Formula	Space group	Case	Functional	Ionization potential (IP) [eV]
Zr2SnSiO8	I-4m2	(100) surface, 10.2 Å film	HSE06@PBE	8.12
lanthanum tantalate	P2/c	(010) slab, 5.7 Å thin film	vdW-DF-C09	6.72
PbPTe3	R-3	freestanding sheet, 1L	rev-vdW-DF2	5.31
GaAl2AsSb2	Imm2	(010) slab, 6.4 Å thin film	r²SCAN	5.18
HfO2	-	(001) film, about 8 Å thick	r²SCAN	7.56
As	-	sheet	GGA-PBE	4.43
argutite (germanium oxide)	-	(001) slab, 8.7 Å thin film	r²SCAN+rVV10	7.47
rubidium hexafluoroarsenate	R-3	(11-20) slab, 7.6 Å thin film	GGA-PBEsol	9.47